Task: estimate the r²SCAN result for a neutral N vacancy in Zr4Sn2CN (space group Pmma).
Answer: change of the net moment by a vacancy 0.00 μB

Task: estimate the r²SCAN result for the neutral Mn vacancy in L10 MnIr (space group P4/mmm).
Answer: change of the net moment by a vacancy 4.29 μB

Task: estimate the r²SCAN result for the neutral O vacancy in h-DyMnO3 (remark: 4f moments left out).
Answer: change of the net moment by a vacancy 0.00 μB

Task: estimate the r²SCAN result for the neutral O vacancy in sodium copper oxide (Na3CuO2) (space group Ibam).
Answer: change of the net moment by a vacancy 0.00 μB

Q: What does r2SCAN+U give for the neutral O vacancy in double perovskite Bi2NiMnO6 (space group P21/c)?
A: The change of the net moment by a vacancy is 2 μB.

Q: What does r2SCANh give for the neutral Sn vacancy in thallium mercury tin telluride (Tl2HgSnTe4) (space group I-42m)?
A: The change of the net moment by a vacancy is 0.00 μB.

Task: estimate the r²SCAN result for the neutral N vacancy in HfTiCN (space group R3m).
Answer: change of the net moment by a vacancy 0.00 μB

Q: What does r²SCAN give for a neutral N vacancy in La3Ta2N6 (space group I4/mmm)?
A: The change of the net moment by a vacancy is 0.00 μB.